We ran DFT (r2SCAN) on Ba₂NP₂Sc₂ (space group No. 139) (remark: doubtful: it relaxed to a cell whose proportions differ from the given one's by over 8%; without LO-TO splitting) and found that its highest optical phonon frequency at Γ is 449 1/cm. We ran PET-MAD-S 1.6 (machine-learned potential) on the yttrium scandium aluminum germanide YSc₃Al₄Ge₄ (space group No. 8) and found that its bulk elastic modulus is 91 GPa. We ran DFT-LDA on the lutetium scandium tantalum oxide LuScTa₂O₈ (space group No. 5) (using the YLuTa₂O₈ cell parameters) and found that its computed E_g^dir is 3.797 eV. We ran PET-OMAD-S (machine-learned potential) on Mg6ZnAl (space group Pm-3) and found that its lowest optical-branch frequency at the BZ center (negative for an imaginary mode) is 80.43 1/cm. When AgAlSiS4 (space group I-4) is calculated with DFT (PBEsol), the Debye temperature derived from elastic moduli is 320.2 K. When Mg3ZnTi2O8 (space group R-3m) is calculated with hybrid DFT (HSE06), the computed energy gap is 5.53 eV. We ran DFT (PBEsol) on BaCu2AlS4 (space group I-42m) and found that its formation energy from the elements is -0.98 eV/atom. When TaCoIr2 (space group I-4m2) is calculated with DFT (r2SCAN), the lowest optical-branch frequency at the BZ center (negative for an imaginary mode) is 110.5 1/cm.